Computed values

| Formula | Symmetry | System | Theory | Computed smallest direct gap [eV] |
|---|---|---|---|---|
| AgC2N3 | Pnma | +1% biaxial strain in the (001) plane | HSE06 | 5.144 |